the gas-phase dissociation ZnCl(OSiH3) → ZnCl + SiH3O / PBE0-D3(BJ)//ωB97X-D3(BJ) (remark: not checked against measurements) / bond dissociation energy at 0 K: 4.17 eV
the gas-phase dissociation NiHCl → NiH + Cl / PBE0-D3(BJ)//ωB97X-D3(BJ) (remark: not checked against measurements) / bond dissociation energy at 0 K: 3.48 eV
gas-phase dissociation Ir(MeCp)(CO) → Ir(MeCp) + CO / B2GP-PLYP-D3(BJ)//ωB97X-D3(BJ) (remark: not checked against measurements; a ground state's spin is unsure) / bond dissociation energy at 0 K: 3.15 eV
removal of CO from gaseous CoCl(CO) to leave CoCl / B2GP-PLYP-D3(BJ)//ωB97X-D3(BJ) (remark: not checked against measurements; spin-contaminated; an electronic state is unsure) / bond dissociation energy at 0 K: 2.66 eV
unimolecular decomposition of SiH2FBr(g) to SiH2F(g) and Br(g) / B2GP-PLYP-D3(BJ)//ωB97X-D3(BJ) (remark: not checked against measurements) / bond dissociation energy at 0 K: 4.08 eV
gas-phase dissociation Ru(MeCp) → Ru + MeCp / r2SCAN-D4//ωB97X-D3(BJ) (remark: not checked against measurements; an atom's spin-orbit lowering may be too small) / bond dissociation energy at 0 K: 3.07 eV
unimolecular decomposition of SbClBr(g) to SbBr(g) and Cl(g) / r2SCAN-D4//ωB97X-D3(BJ) (remark: not checked against measurements) / bond dissociation energy at 0 K: 3.24 eV
gas-phase dissociation Sb(OEt)2 → Sb(OEt) + OEt / r2SCAN-D4//ωB97X-D3(BJ) (remark: not checked against measurements; a structure keeps a stray imaginary mode) / bond dissociation energy at 0 K: 2.68 eV
the gas-phase dissociation B(allyl)Me2 → BMe2 + allyl / ωB97M-V//ωB97X-D3(BJ) (remark: not checked against measurements) / bond dissociation energy at 0 K: 3.79 eV
gas-phase dissociation GeHEt2 → GeHEt + C2H5 / ωB97M-V//ωB97X-D3(BJ) (remark: not checked against measurements) / bond dissociation energy at 0 K: 1.90 eV
gas-phase dissociation nBuNH2 → nBu + NH2, parent molecule: butylamine / B2GP-PLYP-D3(BJ)//ωB97X-D3(BJ) (remark: not checked against measurements) / bond dissociation energy at 0 K: 3.51 eV
unimolecular decomposition of GeCl2Br2(g) to GeCl2Br(g) and Br(g) / r2SCAN-D4//ωB97X-D3(BJ) (remark: not checked against measurements) / bond dissociation energy at 0 K: 3.08 eV
gas-phase dissociation GaCl3(py) → GaCl2(py) + Cl, py: pyridine / B2GP-PLYP-D3(BJ)//ωB97X-D3(BJ) (remark: not checked against measurements) / bond dissociation energy at 0 K: 4.51 eV
removal of NH3 from gaseous AgCl(NH3) to leave AgCl / ωB97M-V//ωB97X-D3(BJ) (remark: not checked against measurements) / bond dissociation energy at 0 K: 1.20 eV
gas-phase dissociation SiH3CH2SiH2Me → SiH3CH2SiH2 + CH3, parent molecule: 1,3-disilabutane / r2SCAN-D4//ωB97X-D3(BJ) (remark: not checked against measurements) / bond dissociation energy at 0 K: 3.47 eV
the gas-phase dissociation SiF4(PMe3) → SiF4 + PMe3 / ωB97M-V//ωB97X-D3(BJ) (remark: not checked against measurements) / bond dissociation energy at 0 K: 0.19 eV
gas-phase dissociation NbEtF4 → NbF4 + C2H5 / r2SCAN-D4//ωB97X-D3(BJ) (remark: not checked against measurements) / bond dissociation energy at 0 K: 2.20 eV
the gas-phase dissociation GeBr4 → GeBr3 + Br / B2GP-PLYP-D3(BJ)//ωB97X-D3(BJ) (remark: not checked against measurements) / bond dissociation energy at 0 K: 3.07 eV
gas-phase dissociation InMe2(tBu) → InMe2 + tBu / B2GP-PLYP-D3(BJ)//ωB97X-D3(BJ) (remark: not checked against measurements) / bond dissociation energy at 0 K: 2.20 eV
gas-phase dissociation LaMeCl2 → LaMeCl + Cl / B2GP-PLYP-D3(BJ)//ωB97X-D3(BJ) (remark: not checked against measurements) / bond dissociation energy at 0 K: 5.24 eV
unimolecular decomposition of SiFClBr2(g) to SiFClBr(g) and Br(g) / PBE0-D3(BJ)//ωB97X-D3(BJ) (remark: not checked against measurements) / bond dissociation energy at 0 K: 3.90 eV
the gas-phase dissociation Sr(O2CH)2 → Sr(O2CH) + O2CH / ωB97M-V//ωB97X-D3(BJ) (remark: not checked against measurements) / bond dissociation energy at 0 K: 5.73 eV
the gas-phase dissociation PF2Cl → PFCl + F / B2GP-PLYP-D3(BJ)//ωB97X-D3(BJ) (remark: not checked against measurements) / bond dissociation energy at 0 K: 5.21 eV
gas-phase dissociation InMe(iPr) → In(iPr) + CH3 / CCSD(T)//ωB97X-D3(BJ) (remark: not checked against measurements) / bond dissociation energy at 0 K: 1.11 eV